Calculations on the point defect Ta_i in galena (PbS) with DD-RSH-CAM yield a closest tantalum–sulfur distance, charge state +5 of 2.30 angstrom.